crystal & symmetry & system & method & magnetic moment of W in the lowest-energy state [Bohr magnetons] \\
\hline
cubic Au & Fm-3m, #225 & tungsten diffusion by exchange with a vacancy, occupying the Au lattice site, associated with a missing Au atom & PBEsol on r2SCAN geometries & 0 \\